DFT results

compound  space group  case  method  remark  result
Sr2SmSbO6  P21/c, No. 14  substitutional Si impurity at the Sb site (Si(Sb))  HSE06  4f levels left out  acceptor level (0/-1) above Ev 1.34 eV; acceptor level (0/-1) below Ec 4.29 eV
ordered W0.5Mo0.5S2  P-3m1, No. 164  substitutional Re impurity at the Mo site (Re(Mo)), in the growth that favours it most  r²SCAN+rVV10 with HSE06 band edges  -  ΔEf(q = +1) with the Fermi energy at the VBM 0.12 eV; ΔEf(q = 0) with the Fermi energy at the VBM 1.01 eV; ΔEf(q = -1) with the Fermi energy at the VBM 2.35 eV
ordered Hf0.5Zr0.5O2  Pc, No. 7  Ga–Mg defect pair (Ga(Hf)–Mg(Hf)), an ordered alloy  PBE0  the host may rearrange around Ga_Hf–Mg_Hf(-1); the host may rearrange around Mg_Hf(0)  pair binding energy (Ga(Hf)^{-1} + Mg(Hf)^{0} -> (Ga(Hf)-Mg(Hf))^{-1}, positive = bound) 0.67 eV
ZnO  -  vacancy-assisted diffusion of substitutional Al on Zn sites, wurtzite, charge state -1  CCSD(T) embedded in RPA+  this method missed its lab check  migration energy barrier Em within the (0 0 1) plane 1.85 eV
eta-Nb3Fe3N  -  (100) surface, top layer a half-occupied layer of Nb, then Nb  r2SCAN  -  sphere-integrated magnetisation of the outermost iron atoms 2.93 μB
tetragonal BaTiO3  -  neutral vacancy on the Ba sublattice (V(Ba)), Ba-rich  r2SCAN  -  energy of formation with atoms fixed at their unrelaxed positions 10.22 eV
Cu2SiSe0.312S2.688  Cc, No. 9  configurationally random alloy  r2SCAN  -  mean Cu–Se NN distance 2.41 angstrom; mean Cu–S NN distance 2.29 angstrom; mean Si–Se NN distance 2.30 angstrom; mean Si–S NN distance 2.17 angstrom
h-BN  P63/mmc  Mg on B's site next to Mg on B's site  r2SCAN  Mg_B–Mg_B can rearrange into a lower defect  metastable acceptor level (0/-1) above Ev 2.36 eV; metastable double acceptor level (-1/-2) above Ev 2.55 eV
D023 MnPd3  I4/mmm, No. 139  (001) surface, top layer MnPd, then 2 Pd  r2SCAN  -  electron work function 4.5 eV
LaBiOSe2  P4/nmm, No. 129  vacancy on the Se sublattice (V(Se)), site 2c at 0.25 0.25 0.81, in the growth that favours it most  r²SCAN+rVV10 with HSE06 band edges  further charges may be stable; By its imaginary polar vibration the perfect crystal would distort at 0 K, and these numbers are for the undistorted form  formation energy with the Fermi level at midgap 0.19 eV
L12 Fe3Pt  Pm-3m  (111) surface, ending in Fe3Pt over Fe3Pt  r2SCAN  -  outward relaxation of surface Fe atoms relative to the slab center -0.01 angstrom; outward relaxation of surface Pt atoms relative to the slab center -0.05 angstrom
SrGa2Sb2O7  R32, No. 155  (0001) surface, top layer a half-occupied layer of Sr, then 3 O, from the bulk band edges  r2SCAN  -  E_vac − E_VBM 4.7 eV